- ReCoB in Pnma: r²SCAN formation energy -0.22 eV per atom
- NaRhGeO4 in Pnma: r²SCAN magnetic moment 0.00 μB per atom